{"formula": "HfZr2N3", "sg": "P-6m2, hexagonal", "xc": "PET-MAD-S 1.6 (machine-learned potential)", "polycrystalline shear modulus in the Voigt-Reuss-Hill approximation [GPa]": 170.7, "modulus of elasticity (Hill average) [GPa]": 411.1, "second-order elastic constant C11 [GPa]": 470.3, "second-order elastic constant C12 [GPa]": 98.07, "second-order elastic constant C13 [GPa]": 107.8, "second-order elastic constant C33 [GPa]": 520.8}
{"formula": "HfCuAg", "sg": "I4mm, tetragonal", "xc": "PET-OMat-S (machine-learned potential)", "polycrystalline shear modulus in the Voigt-Reuss-Hill approximation [GPa]": 28.41, "modulus of elasticity (Hill average) [GPa]": 79.25, "second-order elastic constant C11 [GPa]": 132.5, "second-order elastic constant C12 [GPa]": 128.0, "second-order elastic constant C13 [GPa]": 107.1, "second-order elastic constant C33 [GPa]": 185.4}
{"formula": "AuNi5Sn2", "sg": "I4/mmm, tetragonal", "xc": "r²SCAN", "resistivity ρ at 300 K [uOhm cm]": 22.5}
{"formula": "Y2AlInBr8", "sg": "P-1", "xc": "GW (G0W0 from r²SCAN)", "computed smallest direct gap [eV]": 3.418}
{"formula": "CuGe2P3", "sg": "Imm2, orthorhombic", "xc": "r²SCAN", "volume per atom [Å3/atom]": 19.1}
{"formula": "Cu2ScAlSe4", "sg": "I-42m, tetragonal", "case": "+1.5% biaxial strain in the (001) plane", "xc": "Hartree-Fock", "energy difference ΔE with respect to the unstrained lattice [meV per atom]": 2.451, "average in-plane stress (σxx + σyy)/2 (tensile > 0) [GPa]": 1.036}
{"formula": "Rb2AgInCl6", "sg": "Fm-3m", "case": "on the lattice of Rb2AgGaCl6", "xc": "r²SCAN", "wavenumber of the lowest-lying optical phonon at the Brillouin zone centre (negative if imaginary) [cm-1]": -53.22, "average electronic part of the relative permittivity": 3.417, "static refractive index n(0) averaged over directions": 1.849, "linear birefringence (e-ray index minus o-ray index)": 0.000}
{"formula": "inverse spinel Cd2SnO4", "sg": "Imma", "xc": "HISS", "computed smallest direct gap [eV]": 2.812}
{"formula": "ordered Ba0.5Sr0.5PbO2", "sg": "P4/mmm, tetragonal", "xc": "WC", "conduction-band effective mass [m_e]": 0.11}
{"formula": "AuBr3", "sg": "P-1", "case": "at 3 GPa", "xc": "HSE06+D3", "wavenumber of the lowest-lying optical phonon at the Brillouin zone centre (negative if imaginary) [cm-1]": 46.00}
{"formula": "ZnSbO2I", "sg": "P21/m, monoclinic", "xc": "HSE06", "remark": "doubtful: it relaxed to a cell whose proportions differ from the given one's by over 8%", "volume per atom [Å3/atom]": 22.6}
{"formula": "BeS", "sg": "P42/mnm, tetragonal", "case": "+1.5% biaxial strain in the (001) plane", "xc": "GGA-PBEsol", "wavenumber of the lowest-lying optical phonon at the Brillouin zone centre (negative if imaginary) [cm-1]": 76.91, "κl,avg (300 K) [W/(m K)]": 64.72, "in-plane (⊥ c) lattice thermal conductivity at room temperature [W/(m K)]": 51.58, "c-axis lattice thermal conductivity at room temperature [W/(m K)]": 90.98, "isotopically pure lattice thermal conductivity κ_pure at room temperature, averaged over x, y and z [W/(m K)]": 67.62}
{"formula": "GeSi2", "sg": "I-4m2", "xc": "GGA-PBEsol", "computed E_gap [eV]": 0.43}
{"formula": "stannite BeCu2SnSe4", "sg": "I-42m, tetragonal", "xc": "MS-PBEl", "remark": "doubtful: it includes the strain energy of another functional's geometry", "ΔHf [eV/atom]": -0.35}
{"formula": "In2Al2AsBi3", "sg": "P-4m2, tetragonal", "xc": "GGA-PBEsol", "ΔHf [eV/atom]": 0.02}
{"formula": "Cs2SrMnBr6", "sg": "Fm-3m", "xc": "GGA-PBEsol", "maximum local spin moment [Bohr magnetons]": 4.458, "νH": 0.309, "speed of sound (longitudinal, polycrystalline) [km/s]": 3.025, "polycrystalline transverse sound velocity [km/s]": 1.590, "elastic Debye temperature θD [K]": 162.1}
{"formula": "chalcopyrite MgSiP2", "xc": "PET-OMat-S (machine-learned potential)", "ΔHf [eV/atom]": -0.43}
{"formula": "Ba2Ni2In", "sg": "R-3m, rhombohedral", "case": "at 4 GPa", "xc": "GGA-PBEsol", "DOS within ~0.2 eV of EF [states/eV per atom]": 1.040}
{"formula": "Sc3Ni2Zn", "sg": "P4/mmm, tetragonal", "xc": "LDA", "DOS within ~0.2 eV of EF [states/eV per atom]": 0.723}
{"formula": "BaCaCdS3", "sg": "Cmcm, orthorhombic", "xc": "r²SCAN", "wavenumber of the lowest-lying optical phonon at the Brillouin zone centre (negative if imaginary) [cm-1]": 38.45, "average electronic part of the relative permittivity": 4.892, "static refractive index n(0) averaged over directions": 2.212}
{"formula": "InCrO2", "sg": "R-3m, rhombohedral", "case": "+0.5% biaxial strain in the (11-20) plane", "xc": "r²SCAN", "wavenumber of the lowest-lying optical phonon at the Brillouin zone centre (negative if imaginary) [cm-1]": 67.39}
{"formula": "HfSTe", "sg": "P3m1, trigonal", "xc": "LDA", "computed E_gap [eV]": 0.00}
{"formula": "Rb2TiBr4Cl2", "sg": "I4/mmm", "xc": "LDA", "remark": "doubtful", "direction-averaged hole mass mh (harmonic mean) [m_e]": 1.060}
{"formula": "MgCu2GeTe4", "sg": "I-42m, tetragonal", "case": "+1.5% biaxial strain in the (001) plane", "xc": "B1WC", "computed smallest direct gap [eV]": 0.855}